Q: What does r²SCAN give for Y4Rh2Au in R-3m, rhombohedral?
A: The ε1 at 633 nm is -4.8 and the imaginary part of the dielectric constant at a wavelength of 633 nm is 15.

Task: estimate the r2SCAN+rVV10 result for BaEuPBr in R3m, rhombohedral.
Answer: ε1 at 633 nm 6.7 and imaginary part of the dielectric constant at a wavelength of 633 nm 2.5

Task: estimate the r²SCAN result for MnRuBe4 in F-43m.
Answer: ε1 at 633 nm 13 and imaginary part of the dielectric constant at a wavelength of 633 nm 24

Task: estimate the r²SCAN result for Ni5Al in Cmmm.
Answer: ε1 at 633 nm -11 and imaginary part of the dielectric constant at a wavelength of 633 nm 23

Q: What does r²SCAN give for Sc2AlSi2 in C2/m, monoclinic?
A: The ε1 at 633 nm is 2.8 and the imaginary part of the dielectric constant at a wavelength of 633 nm is 21.

Task: estimate the r2SCAN+U result for Lu2Fe2O7 in Fd-3m, cubic.
Answer: ε1 at 633 nm 3.1 and imaginary part of the dielectric constant at a wavelength of 633 nm 2.9

Q: What does r²SCAN give for TaCuAu2 in P4mm?
A: The ε1 at 633 nm is -8.2 and the imaginary part of the dielectric constant at a wavelength of 633 nm is 17.

Task: estimate the r²SCAN result for TiTaMoRu in F-43m, cubic.
Answer: ε1 at 633 nm 7.8 and imaginary part of the dielectric constant at a wavelength of 633 nm 40

Q: What does r²SCAN give for Y3IrAl3SnSi in P-6, hexagonal?
A: The ε1 at 633 nm is 11 and the imaginary part of the dielectric constant at a wavelength of 633 nm is 19.

Q: What does r²SCAN give for YMg2Ir in Cmcm, orthorhombic?
A: The ε1 at 633 nm is -0.96 and the imaginary part of the dielectric constant at a wavelength of 633 nm is 14.

Q: What does r²SCAN give for BaGaSn2 in P21/m?
A: The ε1 at 633 nm is 8.5 and the imaginary part of the dielectric constant at a wavelength of 633 nm is 22.

Q: What does r²SCAN give for Hf2ZnAl in Amm2?
A: The ε1 at 633 nm is 1.2 and the imaginary part of the dielectric constant at a wavelength of 633 nm is 14.

Q: What does r²SCAN give for Y3RhAu2Zn3 in P-62m?
A: The ε1 at 633 nm is -7.2 and the imaginary part of the dielectric constant at a wavelength of 633 nm is 12.

Task: estimate the r²SCAN result for ScRu2In in Fm-3m, cubic.
Answer: ε1 at 633 nm 4.0 and imaginary part of the dielectric constant at a wavelength of 633 nm 9.9

Task: estimate the r²SCAN result for SrLa3Pd8 in P3m1, trigonal.
Answer: ε1 at 633 nm 1.2 and imaginary part of the dielectric constant at a wavelength of 633 nm 21

Q: What does r²SCAN give for Ca3Mg11 in Immm, orthorhombic?
A: The ε1 at 633 nm is -17 and the imaginary part of the dielectric constant at a wavelength of 633 nm is 11.

Task: estimate the r²SCAN result for Hf4MoPd3 in P4/mmm, tetragonal.
Answer: ε1 at 633 nm -5.1 and imaginary part of the dielectric constant at a wavelength of 633 nm 17

Q: What does r²SCAN give for Ti2PdAuAl2 in P-6m2, hexagonal?
A: The ε1 at 633 nm is -0.84 and the imaginary part of the dielectric constant at a wavelength of 633 nm is 21.

Task: estimate the r²SCAN result for CaLaIn2 in Fm-3m.
Answer: ε1 at 633 nm -3.7 and imaginary part of the dielectric constant at a wavelength of 633 nm 30

Task: estimate the r²SCAN result for La3Ag4Sn2 in C2/m, monoclinic.
Answer: ε1 at 633 nm -1.1 and imaginary part of the dielectric constant at a wavelength of 633 nm 17

Q: What does r²SCAN give for YScMo2C3 in Cm, monoclinic?
A: The ε1 at 633 nm is 5.8 and the imaginary part of the dielectric constant at a wavelength of 633 nm is 15.

Task: estimate the r²SCAN result for TiCrGaC in P-6m2, hexagonal.
Answer: ε1 at 633 nm 6.5 and imaginary part of the dielectric constant at a wavelength of 633 nm 23

Task: estimate the r²SCAN result for SrIr6In12 in R-3m, rhombohedral.
Answer: ε1 at 633 nm 0.33 and imaginary part of the dielectric constant at a wavelength of 633 nm 18

Q: What does r²SCAN give for Ca2PtGa10 in I4/mmm?
A: The ε1 at 633 nm is 5.4 and the imaginary part of the dielectric constant at a wavelength of 633 nm is 26.

Task: estimate the r²SCAN result for Ca4ScTa3N8 in R-3m.
Answer: ε1 at 633 nm 3.5 and imaginary part of the dielectric constant at a wavelength of 633 nm 0.65

Task: estimate the r²SCAN result for TaVW3 in Cmcm, orthorhombic.
Answer: ε1 at 633 nm -1.9 and imaginary part of the dielectric constant at a wavelength of 633 nm 25

Q: What does r²SCAN give for Ca3Au4Sb2 in C2/m, monoclinic?
A: The ε1 at 633 nm is 12 and the imaginary part of the dielectric constant at a wavelength of 633 nm is 25.

Q: What does r²SCAN give for NbRhZn2 in Pmmn, orthorhombic?
A: The ε1 at 633 nm is -0.85 and the imaginary part of the dielectric constant at a wavelength of 633 nm is 24.

Task: estimate the r²SCAN result for URh6Si4 in P-6m2, hexagonal.
Answer: ε1 at 633 nm 3.9 and imaginary part of the dielectric constant at a wavelength of 633 nm 26

Q: What does r²SCAN give for Ni2ZrSi in P63/mmc, hexagonal?
A: The ε1 at 633 nm is 9.2 and the imaginary part of the dielectric constant at a wavelength of 633 nm is 13.

Q: What does r²SCAN give for V5W2Mo4 in C2/m?
A: The ε1 at 633 nm is -1.7 and the imaginary part of the dielectric constant at a wavelength of 633 nm is 27.

Task: estimate the r²SCAN result for Ba2Ag7In in P-4m2, tetragonal.
Answer: ε1 at 633 nm -12 and imaginary part of the dielectric constant at a wavelength of 633 nm 13